{"formula": "zircon-type ZrSiO4", "case": "H–H complex (H_i–H_i), charge -1, spin 1/2, about C1 symmetry, nucleus: H with 1 H at 0.74 Å and 2 Zr at 2.31 to 2.46 Å, part of the defect, 2.31 Å from the atom with the most spin", "xc": "hybrid DFT (HSE06)", "remark": "this charge is never the stable one", "isotropic ¹H hyperfine coupling a [MHz]": -10.1, "axial ¹H hyperfine coupling b (A∥ = a + 2b) [MHz]": 10.2, "net spin on the atom (in its Voronoi cell) [electrons]": 0.070, "net s spin on the atom (in its PAW sphere) [electrons]": -0.002, "net p spin on the atom (in its PAW sphere) [electrons]": 0.003}